Calculated properties

compound; space group; system; method; density of states N(E) averaged over approximately E_F ± 0.2 eV [states/eV per atom]
Ru3Pt2NiAl2; P4/mmm, No. 123; +1.8% shear strain between [001] and [110]; hybrid DFT (HSE06); 0.588